Calculated properties

r2SCAN with HSE06 band edges predicts that O on N's site in ThNF (R-3m) (in the growth that favours it most) (remark: further charges may be stable) has a formation energy with the Fermi level at midgap of -0.85 eV. r2SCAN with HSE06 band edges gives Sn on Bi's site in monazite-type BiPO4 (P21/c) (in the growth that favours it most) a formation energy with the Fermi level at midgap of 1.14 eV. r2SCAN+rVV10 with HSE06 band edges predicts that F on Te's site in rock-salt PbTe (Fm-3m) (in the growth that favours it most) has a formation energy with the Fermi level at midgap of 0.94 eV. r2SCAN with HSE06 band edges predicts that the oxygen self-interstitial in HfTiO$_{4}$ (P-1, No. 2) (in the growth that favours it most) has a formation energy with the Fermi level at midgap of 2.29 eV. r2SCAN with HSE06 band edges predicts that magnesium on the yttrium site in BaY$_{2}$O$_{4}$ (Pnma, No. 62) (site 4c at 0.07 0.25 0.39, in the growth that favours it most) (remark: further charges may be stable) has a formation energy with the Fermi level at midgap of 0.67 eV. r2SCAN with HSE06 band edges gives a missing oxygen atom in Tm$_{6}$UO$_{12}$ (R-3, No. 148) (site 18f at 0.03 0.22 0.4, in the growth that favours it most) (remark: further charges may be stable) a formation energy with the Fermi level at midgap of -0.22 eV. r2SCAN with HSE06 band edges predicts that C on O's site in YScO2(O2) (Cm) (site 2a at 0.78 0 0.66, in equilibrium with the phases into which the crystal would decompose) has a formation energy with the Fermi level at midgap of 9.02 eV. r2SCAN with HSE06 band edges gives the tellurium self-interstitial in Pr$_{2}$O$_{2}$Te (I4/mmm, No. 139) (in the growth that favours it most) (remark: further charges may be stable) a formation energy with the Fermi level at midgap of 1.98 eV.